First-principles data

Crystal & Space group & Functional & Calculated band gap [eV] & measured \\
\hline
V & Fddd & LDA & 0.00 & V (phase not stated): band gap 0 eV (metallic, no gap) \\